Simulation summary

With r2SCAN meta-GGA, we obtain for CrGaRu (space group P3m1, No. 156) an enthalpy of formation of -0.13 eV atom⁻¹. Calculations on Cl₂GeO₂Sn (space group P4mm, No. 99) with r2SCAN+rVV10 yield an enthalpy of formation of -1.12 eV atom⁻¹. With DFT (PBEsol), we obtain for Mg₂O₈P₂Sr (space group R3m, No. 160) an enthalpy of formation of -2.60 eV atom⁻¹. With SevenNet-0 (machine-learned potential), we obtain for La₄MnN₄Pd (space group Cmmm, No. 65) an enthalpy of formation of -1.04 eV atom⁻¹. Calculations on AgPd₂Zn (space group Fm3̄m, No. 225) (started as I4/mmm) with HSE06 hybrid DFT yield an enthalpy of formation of -0.44 eV atom⁻¹. Calculations on Ag₆CaGe₂ (space group P4/mmm, No. 123) with WC yield an enthalpy of formation of -0.18 eV atom⁻¹. With vdW-DF, we obtain for NiPPt₅ (space group P4/mmm, No. 123) (remark: doubtful: it includes the strain energy of another functional's geometry) an enthalpy of formation of -0.07 eV atom⁻¹. With r2SCAN-L, we obtain for Zr2MnCu (space group Immm) (remark: doubtful: it includes the strain energy of another functional's geometry) an enthalpy of formation of -0.08 eV atom⁻¹. Calculations on CrO₂V (space group R3̄m, No. 166) with r2SCAN meta-GGA (remark: not the ground state; doubtful: it relaxed to a cell whose proportions differ from the given one's by over 8%) yield an enthalpy of formation of -1.94 eV atom⁻¹. Calculations on FeMnO₇Sr₃ (space group Cmcm, No. 63) with r2SCAN meta-GGA (remark: not the ground state) yield an enthalpy of formation of -2.56 eV atom⁻¹. Calculations on Ir₂Ni₆PdRu₃ (space group Pmm2, No. 25) with HSE06 hybrid DFT yield an enthalpy of formation of 0.29 eV atom⁻¹. With r2SCAN meta-GGA, we obtain for BaBiO₆PbSn (space group F4̄3m, No. 216) an enthalpy of formation of -1.76 eV atom⁻¹. Calculations on As₃P₂SbY₆ (space group Cm, No. 8) with r2SCAN meta-GGA yield an enthalpy of formation of -1.76 eV atom⁻¹. Calculations on AlHfS₂ (space group R3̄m, No. 166) with WC (remark: doubtful: it includes the strain energy of another functional's geometry) yield an enthalpy of formation of -1.03 eV atom⁻¹. Calculations on C₅CrSi₂Ta₂ (space group P3m1, No. 156) with DFT (PBEsol) (remark: doubtful) yield an enthalpy of formation of 0.14 eV atom⁻¹. Calculations on InSr (space group R3̄m, No. 166) (started as CuPt type) with DFT (PBEsol) yield an enthalpy of formation of -0.22 eV atom⁻¹. Calculations on AgAlCuTi (space group F4̄3m, No. 216) with DFT (PBEsol) yield an enthalpy of formation of -0.18 eV atom⁻¹. With PET-OMat-S (machine-learned potential), we obtain for AgBr₇K₂ (space group I4/mmm, No. 139) an enthalpy of formation of -0.89 eV atom⁻¹. With DFT-LDA, we obtain for CsGeO (space group I4/mmm, No. 139) (remark: doubtful: it includes the strain energy of another functional's geometry) an enthalpy of formation of -1.02 eV atom⁻¹. Calculations on SnTe₆Zn₅ (space group P3m1, No. 156) with PBEsol+D3(BJ) (remark: doubtful: it includes the strain energy of another functional's geometry) yield an enthalpy of formation of -0.21 eV atom⁻¹. Calculations on Ti₂W₇ (space group P3̄m1, No. 164) with PET-OMat-S (machine-learned potential) yield an enthalpy of formation of -0.08 eV atom⁻¹. Calculations on Ir2NiSi2 (space group P3m1) with DFT (PBEsol) yield an enthalpy of formation of -0.23 eV atom⁻¹. Calculations on HgMg₂Se₅Zn₂ (space group R3m, No. 160) with r2SCAN meta-GGA yield an enthalpy of formation of -0.95 eV atom⁻¹. With vdW-DF2, we obtain for Cr₂CuPt₉ (space group I4/mmm, No. 139) (I4/mmm order with 67% unlike pairs) (remark: doubtful: it includes the strain energy of another functional's geometry) an enthalpy of formation of 0.02 eV atom⁻¹.